* an O vacancy near the interface of SiO2 on Si(001) (model 2), 5.0 Å into the amorphous SiO2 from interface 1, total charge 0, reaction: Si-Si + H2O → Si-OH + H-Si: r2SCAN+rVV10 (remark: one path at one site in one model; may include a change elsewhere in the stack; not checked against measurements) IS energy referenced to the separated reactants, neutral site and gas-phase H₂O -0.57 eV, transition-state energy relative to the isolated neutral site and gas-phase H₂O 0.78 eV, energy of the final state with respect to the neutral site plus free H₂O -2.19 eV
* O vacancy near the interface of SiO₂ on the (0001) and (000-1) faces of 4H-SiC, 3.1 Å into the amorphous SiO2 from interface 1, the Si face, (0001), of 4H-SiC against SiO2, total charge 0, reaction: Si-Si + H2O → Si-OH + H-Si: HISS (remark: one path at one site in one model; not checked against measurements) IS energy referenced to the separated reactants, neutral site and gas-phase H₂O -0.01 eV, energy of the final state with respect to the neutral site plus free H₂O -0.95 eV